Computed values

HSE03 run on Mn₄BC (#97) finished: N(E) within ~0.4 eV of EF = 0.755 states/eV per atom, max. Γ phonon freq. (computed cell) = 620.1 cm^-1